- reaction of gaseous Pt(CH<sub>3</sub>)<sub>2</sub>(cod) with GeH<sub>4</sub> to give PtH(CH<sub>3</sub>)(cod) and GeH<sub>3</sub>CH<sub>3</sub>, cod: 1,5-cyclooctadiene: ωB97M-V//ωB97X-D3(BJ) (remark: not checked against measurements) enthalpy change from reactants to products at 298 K -23.4 kJ mol⁻¹, reaction Gibbs energy Δ<sub>r</sub>G at 100 °C and 1 bar -33.3 kJ mol⁻¹, reaction Gibbs energy Δ<sub>r</sub>G at 200 °C and 1 bar -36.0 kJ mol⁻¹, reaction Gibbs energy Δ<sub>r</sub>G at 300 °C and 1 bar -38.7 kJ mol⁻¹, reaction Gibbs energy Δ<sub>r</sub>G at 400 °C and 1 bar -41.5 kJ mol⁻¹
- reaction AlH(CH3)2* → Al(CH3)2* + H* on Al-terminated γ-TiAl(110) precovered with 17.5 Al per nm², surface cell area 1.37 nm²: harmonic transition-state theory on RPBE//rev-vdW-DF2 (remark: an adsorbed state may be short-lived) log10(k<sub>f</sub>/s⁻¹) at 200 °C 8.7, log10(k<sub>f</sub>/s⁻¹) at 300 °C 9.6, log10(k<sub>f</sub>/s⁻¹) at 400 °C 10.3, log10(k<sub>rev</sub>/s⁻¹) at 300 °C, per site at unit coverages 11.5
- cyclo[C(CH<sub>3</sub>)(SiH<sub>3</sub>)CHCHCHCH]* → (MeCp)* + SiH<sub>3</sub>* on the Si-terminated ZrSi<sub>2</sub>(021) surface (axes c < a < b): RPBE//rev-vdW-DF2 TS energy vs. gas-phase reactant 0.94 eV
- α-Al2O3 (space group R-3c), Ca on Al's site next to Zr on Al's site, charge -1, spin 1/2, about C3 symmetry, nucleus: O with 3 Al at 1.82 to 1.97 Å and 1 Zr at 2.08 Å, 2.08 Å from the atom with the most spin, mean of 3 alike: PBEsol on HSE06 geometries (remark: the sign means little, as η is near 1) C<sub>Q</sub>(¹⁷O) 2.59 MHz
- the third transition state in the aqueous oxidation of the Ge-Ge bond of Ge(OH)F2-GeH3 (a cluster model of germanium) by peracetic acid, 3 further explicit waters, etchant at 1 mol/L, multistep oxidation; at this point: Ge-O forms, O-O breaks and 2 H transfers: B3LYP-D4/C-PCM interatomic distance r(Ge-Ge) for the bond to the departing group 4.865 Å, abs(ν<sub>imag</sub>) 447 cm-1, r(Ge–O, forming) 2.400 Å, angle of the bond being formed to the leaving-group bond 51 degrees
- intermediate of the aqueous SiH(GeH<sub>3</sub>)<sub>2</sub>-OH + HF<sub>2</sub>⁻ reaction (Si–O cleavage, SiGe cluster model), 3 further explicit waters, etchant at 1 mol/L, associative path; at this point: adduct: B3LYP-D4/C-PCM d(Si–O) for the bond to the leaving group 1.886 Å, silicon–fluorine distance in the new bond 1.785 Å, entering group–reaction centre–leaving group bond angle 176 degrees
- ordered Hf<sub>0.5</sub>Zr<sub>0.5</sub>O<sub>2</sub> (space group Pc), pair made of a Mg substitutional on Hf and a N substitutional on O, polar orthorhombic phase, Hf and Zr in alternate (001) planes, charge +3, at a 3-fold site of O, C1 symmetry, local vibrational mode: the 3rd highest of 3: r2SCAN (remark: its lab check passed, but had no case like this) harmonic wavenumber 862 cm-1, ν̃_harm (¹⁴N → ¹⁵N at the defect's N) 857 cm-1
- (Ga, La)-codoped w-AlN with Ga on 4.17% and La on 4.17% of cation sites, zero stress, single Al<sub>44</sub>Ga<sub>2</sub>La<sub>2</sub>N<sub>48</sub> SQS, homogeneous polarization switching via the nonpolar h-BN-like phase: HSE06 on r2SCAN+rVV10 geometries (remark: not checked against measurements) polarisation switching barrier 271.4 meV per formula unit
- α-Ga2O3 (R-3c) with Ta on 3.12% of the Ga sites (1.3×10²¹ cm⁻³), periodic array of neutral dopants, at the undoped r2SCAN lattice, site symmetry 1, no spin-orbit coupling: TASK on r2SCAN geometries (remark: not checked against measurements; another form is close in energy, and other methods may prefer it; dopant states pin the Fermi level, so the carrier count is an estimate) average energy above E<sub>V</sub> of the second-lowest majority-spin Ta d-derived level in the CB 5.56 eV, minimum energy of the second-lowest majority-spin Ta d band within the conduction band, measured from the valence-band edge 5.51 eV, E<sub>top</sub> of the second-lowest majority-spin Ta d conduction-band level − E<sub>VBM</sub> 5.63 eV, tantalum (Ta) d level filling, second-lowest majority-spin level in the conduction band 27 %, Ta projection of the second-lowest majority-spin Ta d-like band in the CB 66 %
- Si(100)-(2×1):H with H–Si–Si–H dimers, N atom (in a molecule with no bond to the surface; bonded to 2 C and Ta; N-C 1.44 to 1.45 Å, N-Ta 2.04 Å; one of 4 alike) of intact adsorbed Ta(NMe2)5, at a coverage of 0.85/nm²: r2SCAN on r2SCAN+rVV10 geometries ground-state Bader charge of N -1.26 e, Bader charge on core-ionised N, counting the hole's positive charge -1.20 e, screening electrons gained by the adsorbate with the core hole (Bader count, which overstates charge transfer) 0.09, full span of initial-state N 1s XPS shifts within the set of like atoms (highest − lowest) 0.10 eV
- amorphous oxide with a metal composition of In:Ga:Zn = 1:1:4, O atom (bonded to 1 In, 1 Ga and 1 Zn; 2.79 Å from the defect) at an O vacancy with one H 3.0 Å away (charge -1; as H on metal; the missing O was bonded to 1 In and 2 Zn; the metals nearest to the vacant site are In at 1.5 Å, Zn at 1.7 Å, Zn at 2.6 Å, Ga at 3.1 Å and Zn at 3.1 Å): r2SCAN (remark: not checked against measurements; a learned potential made the glass; metals trap two of the electrons, and in HSE06 such forms are almost never as stable as charge +1; without the cell's charged background, about 0.2 eV higher per unit of positive charge; with the core hole its sign may differ) initial-state ΔBE(O 1s) vs. the O mean in the defect-free film -0.25 eV, initial-state ΔBE(O 1s) vs. the same atom without the defect 0.20 eV
- the reaction Mo(PF3)4* → Mo(PF3)3* + PF3* on Si-terminated Mo5Si3(110): RPBE//rev-vdW-DF2 (remark: no saddle was found on the path) peak energy of the proposed reaction pathway with respect to the adsorbed reactant 1.17 eV
- regular Si–O bond near the interface between amorphous SiO<sub>2</sub> and amorphous Al<sub>2</sub>O<sub>3</sub> on top of it, 0.4 Å into the amorphous Al2O3 from interface 1, total charge 0, reaction: among the atoms of Si-O + a free H atom, a step that breaks Al-O, Al-O and Al-O and forms Al-O and O-H: r2SCAN+rVV10 (remark: one path at one site in one model; not checked against measurements) ΔE<sub>rxn</sub> 1.24 eV
- amorphous SiO<sub>2</sub> (low density), reaction Si-O + H2 → Si-H + H-O of one molecule with one Si-O bond, lowest value found among bonds of this type: rev-vdW-DF2 on r2SCAN+rVV10 geometries (remark: the same calculation in r2SCAN+rVV10 missed its lab check on reaction energies; the glass is a bond-switching model) net reaction energy E<sub>rxn</sub> (reference: molecule in vacuum and empty glass matrix, negative values favorable) 0.55 eV
- AlN(10-10) whose top Al and N atoms bear one F and one H respectively, with 3 F substituted for each of 4.3 N per nm², 0.93 nm² surface cell: r2SCAN+rVV10 (remark: a rebuilt layer, which a real surface needn't reach; from a provisional projection) mean ICOHP per F–Al bond, added F with 2 Al neighbours -5.07 eV, mean ICOBI per F–Al bond, added F with 2 Al neighbours 0.37
- amorphous oxide with a metal composition of In:Ga:Zn = 1:3:6, In atom (with a share of the trapped electrons; neighbours O at 2.16, 2.19, 2.24 and 2.27 Å; nearest metal In at 2.84 Å; 2.75 Å from the defect) at interstitial H (charge -1; as a hydroxyl; nearest metals Zn at 2.5 Å, Zn at 2.6 Å, In at 2.7 Å, In at 2.8 Å and In at 3.1 Å): LAK on r2SCAN geometries (remark: such values missed their lab check, which had only other elements; a learned potential made the glass; metals trap two of the electrons, and in HSE06 such forms are almost never as stable as charge +1) quadrupole coupling constant C_Q of ¹¹⁵In 325 MHz, quadrupole asymmetry parameter η 0.86